First-principles data

DFT-HSE06 predicts that F6 Pb1 Rb2 (space group P-3m1, no. 164) has a calculated lowest direct bandgap of 5.68 eV.
DFT-HSE06 gives B1 Na1 O2 (space group Cmc21, no. 36) a calculated lowest direct bandgap of 6.12 eV.
DFT-HSE06 predicts that orthorhombic CsAgCl2 has a calculated lowest direct bandgap of 4.18 eV.
DFT-r2SCAN gives La1 O3 Sb1 (space group I4mm, no. 107) a calculated lowest direct bandgap of 2.25 eV.
DFT-HSE06 gives La2GeBr2 (space group P-3m1) a calculated lowest direct bandgap of 0.81 eV.
DFT-HSE06 predicts that Bi1 In1 O6 Sr2 (space group R-3, no. 148) has a calculated lowest direct bandgap of 1.94 eV.
DFT-HSE06 predicts that β-SnS (space group Cmcm, no. 63) has a calculated lowest direct bandgap of 1.25 eV, a mass per unit volume of 5.10 g/cm3 and an energy above the convex hull of competing phases of 26 meV atom⁻¹. When SnS (Pnma) is measured, the density is 5.27 g/cm³. When SnS (orthorhombic, Pnma) is measured, the smallest direct gap is 1.3 eV.
DFT-HSE06 gives As1 B1 F7 Rb1 (space group P-1, no. 2) a calculated lowest direct bandgap of 7.76 eV.
DFT-PBEsol gives Bi1 Ho1 O2 Th1 (space group I4mm, no. 107) (remark: 4f levels left out) a calculated lowest direct bandgap of 0.64 eV.
DFT-HSE06 gives As2 Cs1 Ni1 Tl1 (space group Cmcm, no. 63) a calculated lowest direct bandgap of 1.16 eV.
DFT-HSE06 gives Au1 Hg1 Rb1 Se2 (space group Pccm, no. 49) a calculated lowest direct bandgap of 2.65 eV.
DFT-r2SCAN predicts that Ba1 K1 Nb1 O4 (space group P4/nmm, no. 129) has a calculated lowest direct bandgap of 2.12 eV.